1. Ag2Ba2Te3 [C2/m]: r2SCAN density 5.94 g/cm³, cohesive energy 3.62 eV/atom
2. In2VO8As [Pmma]: r2SCAN density 5.02 g/cm³, energy above competing phases 7 meV/atom, cohesive energy 4.86 eV/atom
3. La2Cs2AsS2 [R-3m]: optB86b-vdW density 4.31 g/cm³, energy above competing phases 43 meV/atom, states at Fermi level 0.34 per eV per atom
4. TaCo2SbO6 [P-3]: r2SCAN+U+rVV10 density 6.63 g/cm³, energy above competing phases 29 meV/atom
5. OsCo2Ta3N [Fd-3m]: r2SCAN density 15.67 g/cm³, energy above competing phases 18 meV/atom, cohesive energy 7.15 eV/atom, states at Fermi level 0.52 per eV per atom
6. Cu4NaSb [F-43m]: PBEsol density 7.58 g/cm³, states at Fermi level 0.08 per eV per atom
7. CaLu2O4 [Pnma]: r2SCAN density 8.20 g/cm³, energy above competing phases 32 meV/atom, cohesive energy 6.80 eV/atom [experimental value: density 8.09 g/cm³ (CaFe2O4 type, single crystal, X-ray diffraction)]
8. CdHg2Te3 [Cc]: r2SCAN+rVV10 density 7.15 g/cm³, energy above competing phases 4 meV/atom, cohesive energy 2.00 eV/atom
9. KBa2Ge3SbSe [Fmm2]: r2SCAN+rVV10 density 4.79 g/cm³, cohesive energy 3.83 eV/atom
10. Ti8Hf8C7N8 [R-3m]: PBEsol density 9.69 g/cm³, energy above competing phases 63 meV/atom, states at Fermi level 0.28 per eV per atom
11. Al8Sc7NaRb2F48 [R-3m]: r2SCAN density 2.96 g/cm³, energy above competing phases 48 meV/atom, cohesive energy 5.46 eV/atom
12. B2 HfCo [Pm-3m]: r2SCAN density 12.39 g/cm³, energy above competing phases -169 meV/atom, cohesive energy 5.96 eV/atom, states at Fermi level 0.38 per eV per atom